Computed values

- B5 Mg1 Nb2(0001) surface (space group R$\bar{3}$m): r2SCAN H adsorption energy (r2SCAN) -0.22 eV, CH$_{3}$ adsorption energy (r2SCAN) 0.88 eV, atomic hydrogen adsorption energy minus CH$_{3}$ adsorption energy from the r²SCAN meta-GGA -1.10 eV
- Mg2 Pd1 Rh2 Sn4(0001) surface (space group P3m1): r2SCAN H adsorption energy (r2SCAN) -0.03 eV, CO adsorption energy (r2SCAN) -1.00 eV, atomic hydrogen adsorption energy minus CO adsorption energy from the r²SCAN meta-GGA 0.96 eV